Computed values

AgGa3AsPSe2 (P1) by PET-OMAD-S (machine-learned potential) => bulk elastic modulus 63 GPa
YGaCl₆ (R3̄) by SevenNet-0 (machine-learned potential) => bulk elastic modulus 19 GPa